amorphous In-Ga oxide (In:Ga = 3:1), Ga atom (bonded to 5 O; 2.77 Å from the defect) at an O vacancy holding one H (charge -1; as H on metal; the missing O was bonded to 3 In and 1 Ga; nearest metals Ga at 1.7 Å, In at 1.9 Å, In at 2.4 Å, In at 2.5 Å and In at 3.6 Å) by r2SCAN (remark: not checked against measurements; a learned potential made the glass; it may ionize in a larger cell; metals trap two of the electrons, and in HSE06 such forms are almost never as stable as charge +1; without the cell's charged background, about 0.2 eV higher per unit of positive charge; with the core hole its sign may differ) → initial-state Ga 1s core-level binding energy shift relative to the Ga average in the defect-free film -0.09 eV, initial-state Ga 1s core-level binding energy shift relative to the same atom in the defect-free structure -0.07 eV
amorphous gallium-zinc oxide (5:1 Ga:Zn), Ga atom (bonded to 6 O; 3.61 Å from the defect) at an O vacancy holding two H (charge +2; as one H on metal and a hydroxyl; the missing O was bonded to 3 Ga; nearest metals Ga at 1.8 Å, Ga at 1.8 Å, Ga at 2.5 Å, Ga at 3.3 Å and Ga at 3.4 Å) by r2SCAN (remark: not checked against measurements; a learned potential made the glass; without the cell's charged background, about 0.2 eV higher per unit of positive charge; with the core hole its sign may differ) → initial-state Ga 1s core-level binding energy shift relative to the Ga average in the defect-free film -0.10 eV, initial-state Ga 1s core-level binding energy shift relative to the same atom in the defect-free structure 0.12 eV